Computed values

We ran hybrid DFT (HSE06) on CrMoAs₂ [Pmc2₁, #26] (P = 12 GPa) and found that its calculated bandgap is 0.00 eV.